| Compound | Space group | Functional | Remark | Result |
|---|---|---|---|---|
| CO2 | Fm-3m, cubic | TPSS | - | density of states within about 0.2 eV of the Fermi level 0.754 states/eV per atom; mean Fermi velocity 3.807 10⁵ m/s; energy relative to the Cc structure 3014 meV/atom |
| Cs4TaSb3N8 | P-4, tetragonal | r2SCAN meta-GGA | doubtful | mean electron effective mass 0.78 electron masses |